{"compound": "a-InGaZnO₄ obtained at a quenching rate of 270 K ps⁻¹", "system": "O atom (neighbours Zn at 1.98 Å (which has 5 O), In at 2.05 Å (4 O), In at 2.13 Å (5 O); 2.74 Å from the defect) at interstitial H (charge -1; as H on metal; nearest metals Zn at 1.7 Å, In at 1.9 Å, Ga at 2.9 Å, In at 3.1 Å and Ga at 3.5 Å)", "method": "HSE06 ΔSCF on r²SCAN geometries", "remark": "not checked against measurements; a learned potential made the glass; usually not the lowest form at this charge; includes a lasting rearrangement of the glass; without the cell's charged background, about 0.2 eV higher per unit of positive charge", "ΔBE(O 1s) relative to the O mean in the defect-free film [eV]": -1.11}